DFT results

crystal, space group, method, minimum first-shell distance around Al [angstrom], largest Al–ligand distance in the first coordination shell [angstrom]
ScGaAl2N4, Cm, DFT-PBEsol, 1.880, 1.963
ordered AlSb0.6As0.4, Cm, DFT-HSE06, 2.472, 2.665